{"formula": "orthorhombic MgMoO6Po", "sg": "P21212", "xc": "r²SCAN+rVV10", "electron effective mass [m₀]": 1.60}
{"formula": "orthorhombic BrCl", "sg": "Cmcm", "xc": "r²SCAN+rVV10", "electron effective mass [m₀]": 1.80}
{"formula": "orthorhombic AlBeNa3O8Si2", "sg": "P21212", "xc": "r2SCAN", "electron effective mass [m₀]": 0.50}
{"formula": "triclinic C10H20N6NiO8S2", "sg": "P-1", "xc": "r²SCAN+rVV10", "electron effective mass [m₀]": 7.60}